DFT results

antiperovskite Lu3AlC (space group Pm-3m) by r²SCAN → colour parameter L* 72, a* coordinate in CIELAB color space 1, b* (CIELAB color) -8, chroma in the CIE L*a*b* colour space 8
tetragonal Zr2Cu by r²SCAN → interband contribution to ε_2 at 3 eV 12, interband contribution to ε_2 at 5 eV 10
La2Pd3GaSi4 (space group P-4m2) by r²SCAN → incompressibility 120 GPa
Fe2O(CO3)2 (space group C2/c) by r2SCAN+U+rVV10 → electric field gradient (EFG) V_zz at iron nuclei -7.70 ×10²¹ V/m², EFG asymmetry parameter η at the Fe site 0.20, electric field gradient (EFG) V_zz at carbon nuclei 2.80 ×10²¹ V/m², EFG asymmetry parameter η at the C site 0.21
BaPdSb (space group P-6m2) by r2SCAN+rVV10 → d_NN(Pd–Sb) 2.64 angstrom, d_NN(Ba–Pd) 3.60 angstrom
Cs5AuO2(CO3) (space group Pmm2) by r2SCAN+rVV10 → effective mass of electrons along the crystallographic b axis 0.92 m0, effective mass of electrons along the crystallographic a axis 1.1 m0, electron effective mass along [001] 3.0 m0
Ca2AgAu4Al3 (space group P-4m2) by r²SCAN → R at λ = 450 nm 69 %, R at λ = 550 nm 76 %, R at λ = 633 nm 77 %, R at λ = 650 nm 77 %
Mo3Fe3C (space group Fd-3m) by r²SCAN → average net Bader charge per Mo atom 0.65 e, average net Bader charge per Fe atom -0.12 e, average net Bader charge per C atom -1.60 e
Na3AgU2Se6 (space group C2/m) by r2SCAN+rVV10 → d_NN(U–Se) 2.83 angstrom, d_NN(Na–Se) 2.92 angstrom, d_NN(Ag–Se) 2.94 angstrom
HfNb(PO4)3 (space group R3c) by HSE06 → theoretical minimum direct energy gap 4.68 eV, theoretical band gap with SOC 4.67 eV, theoretical SOC-corrected minimum direct gap 4.67 eV
NbCo2Zn (space group Fm-3m) by r²SCAN → average Bader volume of Nb 13.4 Å³, average Bader volume of Co 13.2 Å³, average Bader volume of Zn 12.1 Å³
LaMg4Ag5 (space group P4/mmm) by r²SCAN → ΔH_f -0.20 eV per atom
CaBi15Ti12O48 (space group P1) by r²SCAN → ΔH_f -2.33 eV per atom
La8Ge3AsTe4 (space group R-3m) by r2SCAN+rVV10 → unscreened free-carrier plasma energy ħω_p 2.35 eV, smallest eigenvalue of the unscreened plasma frequency tensor 2.28 eV, lowest-energy plasmon 0.60 eV, width of the transparency window above the plasmon 0.04 eV, solar absorptance α_s (opaque) 66 %, luminous transmittance T_lum for a 10 nm thin film 47 %
TiIrPdZn (space group I-4m2) by r²SCAN → elastic tensor component C11 276 GPa, elastic tensor component C12 165 GPa, elastic tensor component C13 181 GPa, elastic tensor component C33 272 GPa, elastic tensor component C44 109 GPa, elastic tensor component C66 131 GPa
Rb2ScUSe4 (space group P2/m) by r2SCAN+rVV10 → Rb 4p orbital occupancy per atom 6.0, E_F-referenced center of mass of the occupied Rb 4p partial DOS -12.55 eV, Sc 3d orbital occupancy per atom 1.6, U 6d orbital occupancy per atom 2.1, U 5f orbital occupancy per atom 3.1, E_F-referenced center of mass of the occupied U 5f partial DOS -0.47 eV
KDA (KH2AsO4) (space group I-42d) by r²SCAN → As 4p orbital occupancy per atom 1.2, arsenic 4p band centre (filled states only, valence band top at zero) -4.05 eV, O 2p orbital occupancy per atom 5.0, oxygen 2p band centre (filled states only, valence band top at zero) -1.82 eV
ordered Sr3Sb1.5P0.5 (space group P2_1/c) by r2SCAN+rVV10 → energy spacing of the two uppermost valence bands 0.00 eV
Zr3Fe8Si (space group R3m) by HSE06 → theoretical bandgap energy 0.00 eV
Na2Mn3I2Cl6 (space group R-3m) by r2SCAN+U+rVV10 → energy above hull (E_hull) 54 meV atom⁻¹, density ρ 3.25 g/cm^3, SOC-corrected formation energy -1.536 eV per atom
NiPt(BO3)2 (space group R-3) by r2SCAN+U → elastic shear modulus 96.6 GPa, Young's modulus 248 GPa, Poisson's ratio σ 0.28, density ρ 6.79 g/cm^3, K 181 GPa, universal anisotropy index (5G_V/G_R + K_V/K_R − 6) 1.0
ThAs (space group Fm-3m) by r2SCAN+rVV10 → ΔH_f -1.60 eV per atom
K3Sc2HfTe6 (space group C2/m) by r2SCAN+rVV10 → mean atomic volume 31.4 Å^3/atom
Cu6SnO8 (space group Fm-3m) by r2SCAN+U → magnitude of the Cu spin magnetic moment with spin-orbit coupling 0.62 μ_B